First-principles data

Within r2SCAN+D3(BJ)-ATM, the (11-20) surface of KLuO2 in R-3m (8.4 Å film) is found to have an E_vac − E_VBM of 3.62 eV. the (001) V2TiO5 surface in Cmcm (14.6 Å thick layer) was studied in r²SCAN, where its calculated band gap equals 0.26 eV. Within HSE06, Ba2Sr2SO3 in I4/mmm is found to have a calculated band gap of 3.06 eV. Within PBEsol, the (010) surface of CsC in Pnma (7.4 Å film) (remark: doubtful: the cells may differ in a second way, such as a distortion that only some of them made, so their differences needn't come from the stated change) is found to have an electron affinity of 0.78 eV. Mg2CdS2Se in Cmc21 was studied in HISS, where its calculated band gap equals 3.87 eV. NiGaSi2O6 in R3 was studied in r²SCAN, where its lattice parameter a equals 4.722 Å, its unit cell dimension c equals 14.48 Å, its density equals 4.997 g/cm^3, its ⟨d_NN⟩ equals 1.810 Å and its mean bond length at the Si site for 6-fold coordination equals 1.788 Å. Y4PdGa12 in Im-3m was studied in HSE06, where its average DOS within approximately ±0.4 eV of the Fermi level equals 0.218 states/eV per atom. the (101) Sc2Cu2Bi surface in P4/mbm (8.4 Å thick layer) was studied in r2SCAN+SOC (remark: doubtful: it includes the strain energy of another functional's geometry), where its surface energy γ equals 1.25 J m-2. Within PET-OMat-S (machine-learned potential), the (100) V3Ga2 surface in P4/mbm (6.5 Å thick layer) is found to have a surface energy γ of 2.29 J m-2. rubidium silver bismuth chloride (Rb2AgBiCl6) in I4/m was studied in PET-OMAD-S (machine-learned potential), where its formation energy equals -1.34 eV atom⁻¹. Within r2SCAN+rVV10, B11 TiAg in P4/nmm is found to have an average DOS within approximately ±0.4 eV of the Fermi level of 0.502 states/eV per atom. A Xe_{i}^× center in Li2Cu2TeO6 in C2/m (33-site supercell, all Δμ = 0 relative to the elemental phases) was studied in r2SCAN+D3(BJ)-ATM (remark: doubtful: it includes the strain energy of another functional's geometry), where its E_form equals 6.50 eV.